{"compound": "Hf26.2Ta4.9La1.6O67.2 glass", "method": "r²SCAN+rVV10", "remark": "a learned potential made the glass", "Cahill-Pohl minimum thermal conductivity at 300 K [W/(m K)]": 0.85, "Cahill-Pohl minimum thermal conductivity at high temperature [W/(m K)]": 0.93, "longitudinal speed of sound [km/s]": 4.49, "transverse speed of sound [km/s]": 2.29}